crystal	symmetry	system	method	result
3R-MoSSe	R3m, No. 160	-	PET-OMAD-S+D3(BJ) (machine-learned potential)	volume per atom 17 Å^3/atom
As1 Mo1 P1(010) surface	Cmc2₁, No. 36	11.6 Å film	PET-OMat-S (machine-learned potential)	specific surface energy 0.8 J m-2
F8 Na3 Zr1	Cmcm, No. 63	neutral zirconium-on-sodium antisite (ZrNa) (site 2 of 2), 24-atom cell, from the pure elements	DFT-PBE	E_f -7.1 eV
nickel	-	(0001) surface slab, about 12 Å thick, with Co for the outermost Ni	DFT (LDA)	density of states within about 0.2 eV of the Fermi energy 1.468 states/eV per atom; spin polarization ratio near the Fermi energy -77.01 %; largest single-site spin moment (m_max) 1.718 μB
Al1 In1 O3	P6₃/mmc, No. 194	substitutional magnesium on the aluminum site (MgAl), 1 in 6	r2SCAN+D3(BJ)	ΔE_sub 3.1 eV
HfZrSi2O8	I-4	neutral Si vacancy (site 2 of 2), 24-atom cell	DFT-HSE06	calculated largest Eg near the Fermi energy 3.290 eV; calculated HOMO-LUMO gap 2.620 eV; net spin magnetic moment per cell 4 μB; largest single-site spin moment (m_max) 0.693 μB
Bi1 Pb1	P4/mmm, No. 123	-	DFT-PBE	density of states within about 0.2 eV of the Fermi energy 0.510 states/eV per atom; average Fermi velocity 11.52 10⁵ m/s
Ni1 Se1 Te1	P3m1, No. 156	neutral interstitial hydrogen atom (Hᵢ), 27-atom cell, from the pure elements	rev-vdW-DF2	E_f 0.8 eV